Al6PAs4Sb (space group P3m1), at the lattice parameters of Ga6PAs4Sb / DFT (r2SCAN) / mean distance to the nearest neighbour: 2.453 Å / mean distance from the Al site to its 4 nearest neighbours: 2.475 Å
AuPt2Ti3 (space group P4/mmm), at the lattice parameters of Sc3Pt2Au / DFT (r2SCAN) / mean distance to the nearest neighbour: 2.840 Å / mean distance from the Ti site to its first shell of neighbours: 3.031 Å
Rh3V2Mg (space group P4/mmm), at the lattice parameters of MgTi2Rh3 / DFT (r2SCAN) / mean distance to the nearest neighbour: 2.635 Å / mean distance from the V site to its 8 nearest neighbours: 2.624 Å
PtTe (space group R-3m), +1.6% biaxial strain in the (0001) plane, other dimensions held / r²SCAN+D3(BJ) / mean distance to the nearest neighbour: 2.615 Å / shortest distance from Pt to its first shell of neighbours: 2.615 Å / longest distance from Pt to its first shell of neighbours: 2.744 Å
Ca2AgCd (space group Fm-3m), on the lattice of Ca2AgIn / DFT (r2SCAN) / mean distance to the nearest neighbour: 3.265 Å / mean distance from the Cd site to its 8 nearest neighbours: 3.265 Å
Cd3HgTe4 (space group Amm2), at the lattice parameters of HgZn3Te4 / hybrid DFT (HSE06) / mean distance to the nearest neighbour: 2.701 Å / mean distance from the Cd site to its 4 nearest neighbours: 2.711 Å
Hg4Mg2Se5Te (space group P3m1), at the lattice parameters of Mg2Cd4Se5Te / DFT (r2SCAN) / mean distance to the nearest neighbour: 2.640 Å / mean distance from the Hg site to its 4 nearest neighbours: 2.687 Å
Pb3ZnSe3Te (space group R3m), on the lattice of Pb3CdSe3Te / hybrid DFT (HSE06) / mean distance to the nearest neighbour: 2.912 Å / mean distance from the Zn site to its 6 nearest neighbours: 2.880 Å
Ru7PdSi4 (space group I-42m), at the lattice parameters of PdPt7Si4 / DFT (PBEsol) / mean distance to the nearest neighbour: 2.446 Å / mean distance from the Ru site to its first shell of neighbours: 2.673 Å
GeSi8C (space group R3m), +1.5% biaxial strain parallel to (10-10), zero out-of-plane strain / DFT (r2SCAN) / mean distance to the nearest neighbour: 2.237 Å / shortest distance from Si to its first shell of neighbours: 1.926 Å / longest distance from Si to its first shell of neighbours: 2.426 Å
In5AlAs6 (space group P3m1), -2.25% uniaxial strain along [1-100], other dimensions held / DFT (r2SCAN) / mean distance to the nearest neighbour: 2.569 Å / shortest distance from In to its first shell of neighbours: 2.599 Å / longest distance from In to its first shell of neighbours: 2.647 Å
BiLaCa2O6 (space group C2/m), at the lattice parameters of Ca2LaNbO6 / DFT (r2SCAN) / mean distance to the nearest neighbour: 2.138 Å / mean distance from the Bi site to its 6 nearest neighbours: 2.075 Å
Ca4NPTe (space group Cmcm), at the lattice parameters of Ca4NAsTe / DFT (r2SCAN) / mean distance to the nearest neighbour: 2.602 Å / mean distance from the P site to its 9 nearest neighbours: 3.233 Å
Ta3As (space group Pm-3n), at the lattice parameters of V3As / DFT (r2SCAN) / mean distance to the nearest neighbour: 2.421 Å / mean distance from the Ta site to its 14 nearest neighbours: 2.733 Å
HfMnBr6 (space group R-3), at the lattice parameters of MnPtBr6 / DFT (r2SCAN) / mean distance to the nearest neighbour: 2.598 Å / mean distance from the Hf site to its 6 nearest neighbours: 2.592 Å
InAgZn (space group P4/nmm), at the lattice parameters of AuAgIn / DFT (r2SCAN) / mean distance to the nearest neighbour: 2.845 Å / mean distance from the Zn site to its 10 nearest neighbours: 2.920 Å